r²SCAN+rVV10 shifted to the HSE06 gap gives RhAgCl4 (space group C2/m, #12) a 589 nm refractive index for polarization 44° off the c-axis of 2.35, a refractive index for 589 nm light polarised parallel to the b-axis of 2.40 and a 589 nm refractive index along an indicatrix axis inclined at 31° to a of 2.60.
r²SCAN shifted to the HSE06 gap predicts that NpSc2K2O6 (space group C2/m, #12) has a n(589 nm, E ⊥ ab) of 1.73, a n_a(589 nm) of 1.89 and a refractive index for 589 nm light polarised parallel to the b-axis of 1.89.
r²SCAN+rVV10 shifted to the HSE06 gap predicts that TlMgTeI (space group P3m1) has a real part of the refractive index at 589 nm with the electric field perpendicular to c of 2.60 and a refractive index for 589 nm light polarised parallel to the c-axis of 2.72.
r²SCAN shifted to the HSE06 gap predicts that CsPaP2O8 (space group P-3, #147) has a real part of the refractive index at 589 nm with the electric field perpendicular to c of 1.65 and a refractive index for 589 nm light polarised parallel to the c-axis of 1.67.
r²SCAN+rVV10 shifted to the HSE06 gap predicts that C14H12BBrN2O2 (space group C2/m) has a 589 nm refractive index along an indicatrix axis inclined at 30° to a of 1.52, a 589 nm refractive index for polarization 22° off the c-axis of 2.02 and a refractive index for 589 nm light polarised parallel to the b-axis of 2.04.
r²SCAN shifted to the HSE06 gap predicts that OsK5O6 (space group C2/m, #12) has a refractive index for 589 nm light polarised parallel to the b-axis of 1.43, a 589 nm refractive index along an indicatrix axis inclined at 17° to a of 1.88 and a 589 nm refractive index for polarization 38° off the c-axis of 2.20.
r²SCAN+U shifted to the HSE06 gap predicts that Rb2UI5Cl (space group I4mm) has a real part of the refractive index at 589 nm with the electric field perpendicular to c of 1.95 and a refractive index for 589 nm light polarised parallel to the c-axis of 1.89.
r²SCAN+rVV10 shifted to the HSE06 gap gives RbInI3 (space group P-1) a n(589 nm) at 16° from the b axis of 2.07, a 589 nm refractive index for polarization 36° off the c-axis of 2.10 and a 589 nm refractive index for polarization 54° off the c-axis of 2.16.
r²SCAN+rVV10 shifted to the HSE06 gap predicts that C7H15NO4 (space group P21, #4) has a 589 nm refractive index along an indicatrix axis inclined at 36° to a of 1.57, a refractive index for 589 nm light polarised parallel to the b-axis of 1.61 and a 589 nm refractive index for polarization 52° off the c-axis of 1.62.
r²SCAN+U shifted to the HSE06 gap gives ZnCrTiP3O12 (space group R3c, #161) a real part of the refractive index at 589 nm with the electric field perpendicular to c of 1.82 and a refractive index for 589 nm light polarised parallel to the c-axis of 1.85.
r²SCAN shifted to the HSE06 gap + SOC gives PbCsBrCl2 (space group P4/mbm, #127) a real part of the refractive index at 589 nm with the electric field perpendicular to c of 2.08 and a refractive index for 589 nm light polarised parallel to the c-axis of 2.43.
r²SCAN shifted to the HSE06 gap + SOC predicts that Tl3RbI4 (space group Cmmm, #65) has a n_a(589 nm) of 2.44, a refractive index for 589 nm light polarised parallel to the b-axis of 2.44 and a refractive index for 589 nm light polarised parallel to the c-axis of 2.45.